{"compound": "1T-SiTe2", "space_group": "P-3m1", "system": "+2% uniaxial strain along [11-20], other dimensions held", "method": "r2SCAN+D3(BJ)", "remark": "doubtful", "electronic density of states near the Fermi level (within about 0.2 eV) [states/eV per atom]": 0.404}